| Crystal | Symmetry | Case | Theory | Remark | Result |
|---|---|---|---|---|---|
| F⁻-mediated splitting of InF2(H2O)-NHIn(OH)2(H2O) (InN model cluster) at its In–N bond under aqueous conditions | - | 3 further explicit waters, etchant at 1 mol/L, a path on which the metal first binds the new group | PBE0-D3(BJ)/SMD//B3LYP-D4 | this method missed its lab check; the change with temperature is unreliable; the metal has fewer neighbors than in many solids, so may react far more easily than its film; the metal may hold too few waters; ωB97M-V's barriers on metals are below measured ones; forms with a further bridge, which can be much lower, were left out | decadic logarithm of the Eyring–Polanyi rate per bond in s⁻¹ at 80 °C with etchant at 1 mol dm⁻³ 1.8 |
| Σ27 (115)[1-10] symmetric tilt grain boundary in bcc Ta | - | - | DFT (r2SCAN) | may depend on the cell's size | minimum Ta-Ta distance 2.64 angstrom |
| anatase TiO2 | I41/amd | vacancy of Ti, net spin 2 μB at charge 0 and 1 μB at charge -1, in a metastable form at charge -1 | DD-r2SCAN | one charge is never the lowest (negative U); from an extrapolated curve; such values missed their lab check | reorganisation energy λ for q = -1, starting at the q = 0 equilibrium geometry 1.85 eV; mean number of phonons emitted (Huang–Rhys factor) on relaxing in charge state -1 from the charge 0 geometry 40 |
| reaction MoHCp2* → MoH(Cp)* + (Cp)* on Mo/N-terminated β-Mo2N(001) | - | - | harmonic transition-state theory on optB88-vdW//rev-vdW-DF2 | the same calculation in rev-vdW-DF2 missed its lab check on barriers; an adsorbate's ring lies on the surface, and has nearly left its metal; no saddle, as the path falls straight to the products | lg(k_fwd/s⁻¹) at 200 °C 13.0; lg(k_fwd/s⁻¹) at 300 °C 13.0; lg(k_fwd/s⁻¹) at 400 °C 13.0 |
| single Pd adatom at an A step (with a square microfacet) of Ni(111) | - | - | transition-state theory on r2SCAN+rVV10 with RPBE's prefactor | this method missed its lab check on barriers | hop frequency per pathway on the terrace at 25 °C 3.1e+10 s⁻¹; hop frequency per pathway on the terrace at 100 °C 6.8e+10 s⁻¹ |
| aqueous H2O2–F⁻ oxidation of the Ge–H bond of GeH(SiH3)2–H as a molecular model of SiGe | - | 3 further explicit waters, etchant at 1 mol/L, its parts already together, one-step oxidation | LC-ωPBE-D3(BJ)/SMD//B3LYP-D4 | this method missed its lab check; the change with temperature is unreliable; B3LYP-D4 and ωB97M-V disagree, so the saddle may be misplaced; ωB97M-V's barriers for Ge and SiGe are far above those from measured etch rates | lg(k/s⁻¹) per bond from Eyring theory at 80 °C and c(preassociated etchant) = 1 mol/L -16.1 |
| loss of one Br atom from adsorbed MoBr4 to the Mo(110) surface, leaving MoBr3* and Br*, at a NH precoverage of 10.7 per nm² | - | 1.12 nm² cell | harmonic transition-state theory on RPBE//rev-vdW-DF2 | may be too fast, as any rise to the separated fragments isn't counted | log10 of the probability of reaction per impinging gas molecule at 300 °C, provided the layer does not block it -0.9 |
| NbSi2 | P6_222 | freestanding 1.76 nm (0001) film, 8 atomic layers, 300 K, current along [11-20] | DFT (r2SCAN) | not checked against measurements | width-normalized ballistic conductance at ΔE_F = -0.2 eV 9.41 G₀/nm; width-normalized ballistic conductance at ΔE_F = -0.1 eV 9.20 G₀/nm; width-normalized ballistic conductance at ΔE_F = +0.1 eV 9.38 G₀/nm; width-normalized ballistic conductance at ΔE_F = +0.2 eV 8.76 G₀/nm |
| a shorted capacitor of polar (Pca21) Hf0.5Zr0.5O2 (111) between Ru(0001) electrodes | - | 6 cation planes thick, ordered alloy, hcp Ru strained to fit the film, abrupt single-domain model, polarization counted from cubic fluorite, with Hf in place of all the outermost cations at its top interface, polarized away from the top interface | PBEsol on r2SCAN+rVV10 geometries | not checked against measurements | top-interface CBO shift from the stoichiometric-interface value -0.07 eV |
| LaF3 (0001) | - | reaction La(acnac)2* + F* + Hacnac(g) → La(acnac)3* + HF(g) (acnac = 4-iminopent-2-en-2-olate) at a top La atom (originally bonded to 9 F), 1.33 nm² cell | r2SCAN+rVV10 | not checked against measurements; a state may be metastable; crowded by its periodic images | ΔE_uptake of the ligand 1.36 eV |
| loss of one H atom from adsorbed (CH3)2NNH2 to the Rh(111) surface, leaving CH3N(CH2)NH2* and H*, at a CO precoverage of 9.9 per nm² | - | 1.01 nm² cell | RPBE//rev-vdW-DF2 | the layer rearranges into a higher form than its reference, and a lower one may exist; the reactant is unbound in this method, so this means little | barrier height from the adsorbed reactant to the transition state 0.75 eV |
| TiSi2(001) (Strukturbericht C54, clean surface) | - | Cl atom (bonded to Si, and to Ti of the surface; one of 2 alike) of intact adsorbed SiCl2, coverage 0.64 per nm² | RPBE ΔSCF on r2SCAN+rVV10 geometries | not checked against measurements; the thin slab distorts; the surface is metastable, as it has a lower form; at best metastable, as a reacted form is lower | ΔBE(Cl 2p3/2) vs. Cl bonded to Si in SiCl2(g) (adsorbate-free surface work function Φ added) -2.90 eV |
| O-site C with added H close to the a-HfO2/a-InGa3Zn2O8 interface | - | 0.1 Å into the amorphous HfO2 from interface 1 | hybrid DFT (HSE06) | one site in one model; includes a wider rearrangement of the stack; its depth differs with its charge; not checked against measurements | energy gain on capture of a free H atom (positive if bound) without change of the charge state +4 1.70 eV; energy gain on capture of a free H atom (positive if bound) without change of the charge state +2 2.35 eV; energy gain on capture of a free H atom (positive if bound) without change of the charge state +1 3.60 eV |
| Te-doped 2H-MoS2 (P63/mmc) with 2.08% of S sites substituted (7.7×10²⁰ cm⁻³) | - | bulk layered crystal, periodic array of neutral dopants, at the undoped r2SCAN+rVV10 lattice, no spin-orbit coupling | HSE06 on r2SCAN+rVV10 geometries | not checked against measurements | doping-induced energy shift of the bottom level of the split CB edge manifold -0.047 eV; spectral weight of the lowest level formed by splitting of the conduction band edge E_c 80 %; shift of the second-lowest split CBM level upon doping 0.042 eV; spectral weight of the second-lowest CBM-derived level 17 % |
| surface step MoF5* + H* ⟶ MoF4* + HF* on Mo5Si3(110) terminated by Si | - | - | optB88-vdW//rev-vdW-DF2 | this method puts whole depositions too far uphill | reaction energy with each species adsorbed separately 1.36 eV |
| rutile TiO2 with 2 In for Ti and 1 W for Ti in 16 formula units | - | lowest arrangement found, stress-free, space group P1, the ideal rutile cell's axes a ≤ b | PBEsol on r2SCAN+rVV10 geometries | not checked against measurements; the rutile cell can't hold a distortion that may lower it | average tungsten Born charge along a 7.76 e; bb component of the Born effective charge tensor averaged over W sites 7.63 e; mean Z*_cc(W) 9.17 e; average oxygen Born charge along a -2.89 e; bb component of the Born effective charge tensor averaged over O sites -2.89 e; mean Z*_cc(O) -3.45 e |
| Al | Fm-3m | randomly distributed Mg_Al substitutional defects, 25.0 per 100 lattice sites, atoms at rest, averaged over directions | PBEsol + Kubo-Greenwood | - | residual electrical resistivity 8.8 μΩ·cm; residual resistivity per unit defect concentration 0.35 μΩ cm per % of sites |
| clean silver (111) surface | - | ordered monolayer of the sulfonic acid C4H10O3S (R-SO3H → RSO3* + ½ H2, R = butyl), 3.47 molecules per nm², 1 per cell | BEEF-vdW on rev-vdW-DF2 geometries | not checked against measurements | energy change per molecule on reaction of the gas with the uncoated surface (negative if energy is released) -0.62 eV; surface work function prior to functionalisation 4.68 eV |
| Br-transfer step from adsorbed BBr3 to the W(110) surface, BBr3* → BBr2* + Br* | - | - | harmonic transition-state theory on RPBE//rev-vdW-DF2 | the saddle is mainly another motion than the bond's breaking | log10 of the reverse rate coefficient in s⁻¹ per surface site at 300 °C, for unit coverages of the reacting species -11.6 |
| GeS2 glass | - | reaction S-S + NH3 → S-NH2 + H-S of one molecule with one S-S bond, at one 2.06 Å bond picked as typical, with the attacked S bonded to 1 S and 1 Ge, and the leaving S to 1 S and 1 Ge at an angle of 94° to the bond | PBE0-D3(BJ) on r2SCAN+rVV10 geometries | the same calculation in r2SCAN+rVV10 missed its lab check on reaction energies; a learned potential made the glass; includes a lasting rearrangement of the glass | ΔE_r with respect to the isolated gas molecule and the empty glass host (exothermic if < 0) 0.51 eV |
| wurtzite GaN | P63mc | Be on Ga's site next to Ca on Ga's site, net spin 1 μB at charge -1 and 0 μB at charge -2 | DD-r2SCAN | the pair isn't bound at some charges; such values missed their lab check | reorganisation energy λ for q = -1, starting at the q = -2 equilibrium geometry 0.67 eV; mean number of phonons emitted (Huang–Rhys factor) on relaxing in charge state -1 from the charge -2 geometry 15; ħω_eff, charge state q = -1, along the -1/-2 configuration coordinate 39 meV; reorganisation energy λ for q = -2, starting at the q = -1 equilibrium geometry 0.71 eV; mean number of phonons emitted (Huang–Rhys factor) on relaxing in charge state -2 from the charge -1 geometry 15; ħω_eff, charge state q = -2, along the -1/-2 configuration coordinate 41 meV |
| amorphous indium gallium zinc oxide with an atomic ratio of In:Ga:Zn = 3:1:1 | - | Zn atom (neighbours O at 1.96, 2.00, 2.18 and 2.29 Å; H at 1.57 Å; nearest metal Ga at 2.94 Å; 1.57 Å from the defect) at interstitial H (charge -1; as H on metal; nearest metals Zn at 1.6 Å, In at 2.0 Å, In at 2.7 Å, Ga at 3.1 Å and In at 3.4 Å) | LAK ΔSCF on r2SCAN geometries | not checked against measurements; a learned potential made the glass; usually not the lowest form at this charge; without the cell's charged background, about 0.2 eV higher per unit of positive charge | E_B(Zn 2p) − ⟨E_B(Zn 2p, defect-free film)⟩ 0.03 eV |
| h-BN | P63/mmc | N on B's site next to N on B's site, at the measured lattice, charge -1, spin 1/2, about C1 symmetry, nucleus: B with 3 N at 1.43 to 1.44 Å, 2.43 Å from the atom with the most spin | r2SCAN on HSE06 geometries | a lower, rearranged state exists; in a test radical the isotropic part was over 25% off the all-electron value | isotropic ¹¹B hyperfine coupling constant 14.3 MHz; axial part b of the boron-11 hyperfine tensor (where A∥ = a + 2b) 1.92 MHz |
| AlN | - | platinum on the aluminum site, charge +1, spin 1, about C3v symmetry, nucleus: Pt with 4 N at 2.03 to 2.05 Å, part of the defect and with the most spin | r2SCAN on HSE06 geometries | transition-metal guests' couplings missed their lab check; much of the isotropic part may be the PAW potential's error; the orbital term is left out, and may be large; in a test radical the isotropic part was over 25% off the all-electron value | average of the three principal values of the ¹⁹⁵Pt hyperfine tensor -646 MHz |
| V_O near the SiO2/relaxed Si0.25Ge0.75(001) interface | - | 5.4 Å into the amorphous SiO2 from interface 1, total charge 0, reaction: Si-Si + H2 → Si-H + H-Si | hybrid DFT (HSE06) | one path at one site in one model; not checked against measurements | E_a,fwd 2.18 eV; activation energy of the reverse reaction 3.28 eV; energy change of the reaction (products minus reactants) -1.10 eV |
| bare Ru(0001) | - | band of the symmetric C-H stretch of CH3 bonded to three Ru (3 modes per cell) at the reacting site after the step AlMe2* → AlMe* + Me* (earlier: AlMe3 monomer dissociates at its bond to Me), 1.0 nm² cell | DFT-PBEsol | such values missed their lab check in r2SCAN+rVV10; one Me had left the Al atom beforehand, which the equation doesn't show; the product may have lower forms | intensity-weighted harmonic frequency ΣI_iω_i/ΣI_i 2640 cm^-1 |
| Mo/o-HfO2/Mo stack in short circuit ((001)-oriented Pca2_1 film, (110)-oriented metal) | - | 8 cation planes thick, bcc Mo strained to fit the film, abrupt single-domain model, polarization counted from cubic fluorite, with 1/2 O added for each outermost cation at its top interface, polarized toward the top interface | r2SCAN+rVV10 | not checked against measurements | top-interface CBO shift from the stoichiometric-interface value -0.71 eV |
| reaction ScCp2Cl(g) + 5/2 SiH2Cl2(g) → ScSi(s) + 3/2 SiCl4(g) + 2 CpH(g) + 3/2 H2(g) | - | - | optB88-vdW//rev-vdW-DF2 | this method missed its lab check, putting depositions too far uphill | electronic contribution to the reaction energy 1.87 eV; Δ_rG at 200 °C, p_i = 1 bar for every gas 1.20 eV; Δ_rG at 300 °C, p_i = 1 bar for every gas 1.06 eV; Δ_rG at 400 °C, p_i = 1 bar for every gas 0.92 eV |
| amorphous SiO2 with one OH group to six Si (modelled as Si36O75H6) | - | reaction Si-O + H2S → Si-SH + H-O of one molecule with one Si-O bond, at the bond with the lowest transition state found | r2SCAN+rVV10 | barely checked against measurements; the glass is a bond-switching model; probably about 0.2 eV too low, to judge by coupled cluster on molecules | activation barrier ΔE‡ referenced to the molecule's most stable precursor state at the bond 1.38 eV |
| polar orthorhombic Hf0.5Zr0.5O2(111) thin film (space group Pca2_1) with iridium (111) top and bottom electrodes shorted together | - | 6 cation planes thick, ordered alloy, fcc Ir strained to fit the film, abrupt single-domain model, polarization counted from cubic fluorite, with 1/2 O removed and 1/2 F added for each outermost cation at its top interface, polarized toward the top interface | r2SCAN+rVV10 | not checked against measurements; includes any change in the interface's reconstruction | energy change from the stoichiometric interface (relative to O2 and F2 at 0 K, uncorrected) -0.63 eV per O replaced |
| zinc-blende CdTe | F-43m | Re on Cd's site, net spin 0 μB at charge +1 and 1 μB at charge 0, in a metastable form at charge 0 | DD-r2SCAN | a lower electronic state was found; from an extrapolated curve; such barriers missed their lab check, and real ones can be far lower | ΔE_b for electron capture, q = +1 (classical, from potential energy curves along the configuration coordinate) 0.04 eV |
| amorphous In-Ga oxide (In:Ga = 3:1) | - | O atom (bonded to 4 In; 3.56 Å from the defect) (the higher in shift of 2 such) at an O vacancy (charge 0; the missing O was bonded to 2 In and 1 Ga; nearest metals In at 1.9 Å, In at 2.1 Å, Ga at 2.1 Å, In at 3.4 Å and In at 3.5 Å) | DFT (r2SCAN) | not checked against measurements; a learned potential made the glass; it may ionize in a larger cell; with the core hole its sign may differ | initial-state O 1s core-level binding energy shift relative to the O average in the defect-free film 0.03 eV; O 1s binding energy shift without final-state effects, relative to the same atom in the absence of the defect -0.02 eV |